## NiPtFe2 (No. 156)
SevenNet-0 (machine-learned potential) results
min. optical phonon freq. at Γ (imag. as negative): 59.79 cm-1

## Cd2PI (No. 156)
LDA results
min. optical phonon freq. at Γ (imag. as negative): 27.56 cm-1

## In2MgGeO6 (No. 187)
MACE-MPA-0 (machine-learned potential) results
min. optical phonon freq. at Γ (imag. as negative): 65.15 cm-1

## ScInGa2O6 (R3), +1.6% biaxial strain in the (0001) plane
PBE results
min. optical phonon freq. at Γ (imag. as negative): 130.2 cm-1
average ε_∞: 4.816
polarization-averaged long-wavelength refractive index: 2.195
signed birefringence (n_ε − n_ω): -0.091

## Al3PAsSb (No. 156)
r²SCAN results
min. optical phonon freq. at Γ (imag. as negative): 59.12 cm-1

## MoSi2-type Au2Al
PET-OMat-S (machine-learned potential) results
min. optical phonon freq. at Γ (imag. as negative): 76.60 cm-1

## Cd2SSe (P-4m2), +3% biaxial strain in the (001) plane, other dimensions held
vdW-DF-cx results
min. optical phonon freq. at Γ (imag. as negative): 48.85 cm-1

## LaSc3B (No. 221)
LDA results
min. optical phonon freq. at Γ (imag. as negative): 41.36 cm-1

## copper silver sulfide (No. 63)
PET-OMat-S (machine-learned potential) results
min. optical phonon freq. at Γ (imag. as negative): 34.13 cm-1

## ordered PdGe0.5Si0.5 (No. 11)
MACE-MPA-0 (machine-learned potential) results
min. optical phonon freq. at Γ (imag. as negative): 81.33 cm-1

## wurtzite indium mononitride, at p = 1.5 GPa
GFN1-xTB (tight binding) results
min. optical phonon freq. at Γ (imag. as negative): 67.03 cm-1

## Na2TaNbO6 (R3)
MACE-MPA-0 (machine-learned potential) results
min. optical phonon freq. at Γ (imag. as negative): 89.12 cm-1

## HgCs2Se (No. 225), cell parameters taken from Cs2HgTe
PBEsol results
min. optical phonon freq. at Γ (imag. as negative): 24.16 cm-1
average ε_∞: 6.207
polarization-averaged long-wavelength refractive index: 2.491
signed birefringence (n_ε − n_ω): 0.000

## Mg3Y2As4 (P-43m)
LDA results
min. optical phonon freq. at Γ (imag. as negative): 65.22 cm-1

## Al2InScN4 (No. 156), -2.25% (11-20) biaxial strain
PBE results
min. optical phonon freq. at Γ (imag. as negative): 82.81 cm-1
average ε_∞: 5.879
polarization-averaged long-wavelength refractive index: 2.425

## scandium orthoniobate (No. 115)
PBE results
min. optical phonon freq. at Γ (imag. as negative): -147.5 cm-1
average ε_∞: 6.787
polarization-averaged long-wavelength refractive index: 2.605
signed birefringence (n_ε − n_ω): -0.419

## ordered W0.5Mo0.5 (No. 65), -1% (100) biaxial strain
PET-OMat-S (machine-learned potential) results
min. optical phonon freq. at Γ (imag. as negative): 137.3 cm-1

## calcium dichloride (No. 166)
vdW-DF-C09 results
min. optical phonon freq. at Γ (imag. as negative): 173.0 cm-1

## lanthanum lutetium oxide (No. 156)
PBEsol results
min. optical phonon freq. at Γ (imag. as negative): 100.0 cm-1

## Nb3Ta3CN2 (No. 156)
MACE-MPA-0 (machine-learned potential) results
min. optical phonon freq. at Γ (imag. as negative): 33.73 cm-1

## P2O2Te (No. 139)
MACE-MPA-0 (machine-learned potential) results
min. optical phonon freq. at Γ (imag. as negative): -385.5 cm-1

## germanium(II) selenide, nanosheet
LDA results
min. optical phonon freq. at Γ (imag. as negative): 194.5 cm-1

## CuPt-ordered InP0.5As0.5
GFN1-xTB (tight binding) results
min. optical phonon freq. at Γ (imag. as negative): 28.88 cm-1

## GeVCSn (No. 156)
MACE-MPA-0 (machine-learned potential) results
min. optical phonon freq. at Γ (imag. as negative): -25.62 cm-1

## CoHfSi4 (No. 38)
MACE-MPA-0 (machine-learned potential) results
min. optical phonon freq. at Γ (imag. as negative): -104.5 cm-1

## wurtzite indium monoantimonide, biaxially strained by +2% in the (0001) plane, cell otherwise fixed
LDA results
min. optical phonon freq. at Γ (imag. as negative): 31.12 cm-1

## trigonal Te (P3121), -1.5% uniaxial strain along [11-20]
PET-OMAD-S (machine-learned potential) results
min. optical phonon freq. at Γ (imag. as negative): 66.78 cm-1

## C40 chromium disilicide, at p = 3 GPa
optB88-vdW results
min. optical phonon freq. at Γ (imag. as negative): 210.5 cm-1

## HgZn3Se2Te2 (Pmm2), +1.5% uniaxial strain along [100], other dimensions held
PET-MAD-S 1.6+D3(BJ) (machine-learned potential) results
min. optical phonon freq. at Γ (imag. as negative): 27.15 cm-1

## Al2Ga2InSb5 (No. 160)
PET-OMat-S (machine-learned potential) results
min. optical phonon freq. at Γ (imag. as negative): 28.02 cm-1

## Hg3Cd3SSe5 (No. 156)
PET-OMAD-S (machine-learned potential) results
min. optical phonon freq. at Γ (imag. as negative): 15.99 cm-1

## HgPb2SeTe2 (No. 164)
PBE results
min. optical phonon freq. at Γ (imag. as negative): 21.04 cm-1